r2SCAN meta-GGA run on cubic zirconium(III) nitride, +0.75% biaxial strain in the (001) plane finished: DOS within ~0.2 eV of EF = 0.328 states/eV per atom, ⟨vF⟩ = 10.32 10⁵ m/s, total energy per atom referenced to zero strain = 2.401 meV atom⁻¹, mean biaxial stress (tension positive) = 4.437 GPa
r2SCAN meta-GGA run on SnZrS4 (Pc) finished: theoretical band gap = 0.7 eV
rev-vdW-DF2 run on Sn2SeTe3 (Imm2) finished: volume = 32 Å³ per atom
GGA-PBE run on Hg4Sb (R-3m) finished: DOS within ~0.2 eV of EF = 0.373 states/eV per atom